Simulation summary

Q: What does DFT (r2SCAN) give for rhombohedral ordered Ga₀.₈₇₅Al₀.₁₂₅Sb (R3m)?
A: The calculated widest gap near the Fermi level is 0.486 eV and the calculated gap between filled and empty levels is 0.486 eV.

Q: What does PBEsol+SOC give for Ni7Ge (P-6m2)?
A: The density of states within about 0.4 eV of the Fermi level is 1.431 states/eV per atom, the largest spin moment on one atom is 0.532 μB and the largest orbital moment on one atom, in size is 0.057 μB.

Q: What does PET-OMat-S (machine-learned potential) give for Hf_Ta in rhombohedral Ta₂Mn₃Ge (R3̄m) (1 of 8 replaced)?
A: The substitution energy is -0.2 eV.

Q: What does hybrid DFT (HSE06) give for W2IrRh (I4/mmm)?
A: The density of states within about 0.2 eV of the Fermi level is 0.314 states/eV per atom and the mean Fermi velocity is 9.568 10⁵ m/s.

Task: estimate the N12 result for V_Sr⁰ (site 2 of 2) in trigonal Sr₃Fe₂SnO₉ (P3̄) (45 atoms per supercell).
Answer: density of states within about 0.4 eV of the Fermi level 0.349 states/eV per atom, spin polarisation near the Fermi level -32.25 %, net spin moment of the cell 19.7 μB and largest spin moment on one atom 2.889 μB

Task: estimate the HISS+SOC result for the (112̄0) face of rhombohedral KLaS₂ (potassium lanthanum sulfide) (R3̄m) (12.7 Å thin film).
Answer: ionization potential 5.3 eV

Task: estimate the TASK result for trigonal ordered Al₀.₅In₀.₅GaO₃ (P3₁).
Answer: onset of strong absorption (10 per μm) 5.473 eV, reflectance at 589 nm 5.628 %, refractive index at 589 nm 1.622, extinction coefficient at 589 nm 0.000, refractive index at 193 nm 1.819 and extinction coefficient at 193 nm 0.343

Task: estimate the DFT (PBEsol) result for trigonal La₂Pd₆Al (101̄0) (P3̄m1) (5.0 Å thin film).
Answer: density of states within about 0.2 eV of the Fermi level 0.487 states/eV per atom